Calculated properties

AgInP2Se6 [P-31c], Ag vacancy by r2SCAN+rVV10 with HSE06 band edges (remark: further charges may be stable) => N_unpaired (q = 0) 1, N_unpaired (q = -1) 0.00
double perovskite La2ZnPtO6, Pt_Zn defect by r2SCAN with HSE06 band edges (remark: further charges may be stable) => N_unpaired (q = +2) 0.00, N_unpaired (q = +1) 1, N_unpaired (q = 0) 2, N_unpaired (q = -1) 1